Calculated properties

θ-Al2O3 (C2/m), F incorporated on the O sublattice, charge 0, spin 1/2, on the O site with 3 Al at a mean 1.79 Å, about Cs symmetry, nucleus: Al with 3 O at 1.75 to 1.81 Å and 1 F at 1.97 Å, with the most spin, mean of 2 alike by hybrid DFT (HSE06) (remark: this charge is never the stable one) → quadrupole coupling eQVzz/h of ²⁷Al 16.7 MHz, field-gradient asymmetry η 0.28, net spin on the atom (in its Voronoi cell) 0.286 electrons, net s spin on the atom (in its PAW sphere) 0.056 electrons, net p spin on the atom (in its PAW sphere) 0.061 electrons, net d spin on the atom (in its PAW sphere) 0.020 electrons
AlN, native N interstitial, charge +2, spin 1/2, about C1 symmetry, nucleus: Al with 4 N at 1.83 to 1.95 Å, 2.75 Å from the atom with the most spin by DD-PBE0 on HSE06 geometries → quadrupole coupling eQVzz/h of ²⁷Al 18.6 MHz, net spin on the atom (in its Voronoi cell) 0.033 electrons
anatase O2Ti, Al incorporated on the Ti sublattice, charge +1, spin 1, about Cs symmetry, nucleus: Al with 6 O at 1.87 to 2.06 Å, part of the defect, 1.98 Å from the atom with the most spin by PBEsol on HSE06 geometries (remark: a lower, rearranged state exists; the sign means little, as η is near 1) → quadrupole coupling eQVzz/h of ²⁷Al 3.44 MHz
diamond cubic Si (Fd-3m), Al on Si's site next to Au on Si's site, charge -1, spin 1/2, about Cs symmetry, nucleus: Al with 3 Si at 2.43 to 2.44 Å and 1 Au at 2.53 Å, part of the defect, 3.77 Å from the atom with the most spin by hybrid DFT (HSE06) → quadrupole coupling eQVzz/h of ²⁷Al 16.4 MHz, field-gradient asymmetry η 0.06, net spin on the atom (in its Voronoi cell) 0.011 electrons, net s spin on the atom (in its PAW sphere) -0.001 electrons, net d spin on the atom (in its PAW sphere) 0.003 electrons